Compound & Space group & System & Functional & Electronic DOS in a window of about ±0.2 eV centered on the Fermi energy [states/eV per atom] & Electron spin polarization in an energy window around E$_{F}$ [%] & Maximum spin magnetic moment on a single atom [μB] \\
\hline
(100) Zr$_{2}$TiGa$_{2}$ surface & P4/mbm & film thickness 7.0 Å & r²SCAN & 0.627 & 1.33 & 1.212 \\